Calculated properties

Pt3S2Se4 in P3m1, neutral S vacancy (V_{S}) (site 2 of 2), 36-atom supercell by DFT (LDA) -> average DOS within approximately ±0.4 eV of the Fermi level 0.278 states/eV per atom
Ta6C2N in P312, neutral C vacancy (V_{C}) (site 2 of 2), 27-atom supercell by DFT (r2SCAN) -> average DOS within approximately ±0.4 eV of the Fermi level 0.340 states/eV per atom
NbVC2 in R-3m by DFT (r2SCAN) -> average DOS within approximately ±0.4 eV of the Fermi level 0.436 states/eV per atom
Cu3Se2 in Cm, neutral Cu vacancy (V_{Cu}) (7-fold site), 30-atom supercell by DFT (PBE) (remark: doubtful) -> average DOS within approximately ±0.4 eV of the Fermi level 0.628 states/eV per atom